Ni(001) on top of Y2Si2O7(110) (thortveitite structure) by r2SCAN+rVV10 (remark: this method failed a lab check: a work of adhesion's change between two substrates) => work of separation 1.34 J/m², work of adhesion (at most twice the metal's surface energy) 1.34 J/m², contact angle 123 degrees
P63/mmc Tm(10-10) on Fm-3m ZrN(100) by r2SCAN+rVV10 => work of separation 2.31 J/m², shortest distance across 2.32 Å, contact potential 1.42 eV
SrHCl(001) grown on InSe(0001) (P63/mmc) by r2SCAN+rVV10 => work of separation 0.178 J/m², shortest distance across 3.41 Å, interface dipole -0.0809 eV
Au(100) grown on SrHfO3(010) by r2SCAN+rVV10 (remark: this method failed a lab check: work of separation) => work of separation 1.17 J/m²